At the r2SCAN+rVV10 level, the reaction BCl3 → BCl2* + Cl* (dissociative adsorption) on pristine Co(0001) surface (0.84 nm² surface cell) shows a d(B–Cl) at the TS (bond cleaved) of 2.05 angstrom and a lower bound on ν‡ (imaginary mode, absolute value) of 92 cm^-1.